Task: estimate the HSE06@PBE result for rutile SnO2 in P42/mnm.
Answer: theoretical band gap E_g 2.79 eV
Experiment gives it a band gap of 3.5 eV (rutile).

Q: What does HSE06 give for orthorhombic Zr2TiSiO8 in Cmmm (uniaxial strain ∥ [100]: -3%)?
A: The theoretical band gap E_g is 3.34 eV.

Task: estimate the RPBE result for alpha-LiIO3.
Answer: theoretical band gap E_g 3.33 eV
Experimentally, LiIO3 (P63) has an optical gap of 4.0 eV (single crystal, approximate one-photon absorption edge).

Q: What does revPBE give for cubic MnCoS in F-43m?
A: The theoretical band gap E_g is 0.00 eV.